First-principles data

crystal  symmetry  case  method  remark  result  measured
WTaO4  P-421m, no. 113  N incorporated on the O sublattice (next to 2 Ta and 1 W), 1 out of 16  DFT-r2SCAN  -  ΔE_sub 3.0 eV  -
Si2CGe  P3m1, no. 156  neutral antisite C on the Si sublattice (next to 4 Ge), 32-site supercell  DFT-r2SCAN  doubtful  electronic density of states near the Fermi level (within about 0.4 eV) 0.141 states/eV per atom  -
zinc-blende CdSe  F-43m  (110) surface, 8.7 Å film  DFT-HSE06  -  computed electronic band gap 2.2 eV  bulk CdSe (sphalerite, F-43m): band gap 1.7 eV (300 K, direct)
InAlP2  P3m1, no. 156  Si incorporated on the P sublattice (next to 1 Al and 3 In), 1 out of 18  PW91  doubtful  net spin magnetic moment per cell 0.500 Bohr magnetons; largest atomic spin magnetic moment 0.128 Bohr magnetons  -